Computed values

| crystal | space group | functional | result |
|---|---|---|---|
| monoclinic Mn<sub>5</sub>Li<sub>3</sub>Na<sub>4</sub>O<sub>12</sub> | C2/m, #12 | PBE+U | volume 10.2 Å³/atom |
| Zr2S3Se | P3m1 | GLLB-SC | hole mass (harmonic mean over directions) 0.373 m_e |